First-principles data

Within r²SCAN, Mg3Mn2FePt6 [Cmmm] (remark: not the ground state) is found to have an average distance between Mn and its 12 nearest neighbours of 2.763 Å.